[DFT-r2SCAN] InGa₆As₅Bi₂ in Imm2, no. 44, under biaxial strain of +0.75% in the (001) plane: mean atomic volume = 26 Å³/atom
[DFT-PBEsol] AuAg₂Sn₄ in C2/m, no. 12, under biaxial strain of +3% in the (001) plane: density of states N(E) averaged over approximately E_F ± 0.2 eV = 0.425 states/eV per atom, strain energy = 11.65 meV per atom, mean biaxial stress (tension positive) = 2.507 GPa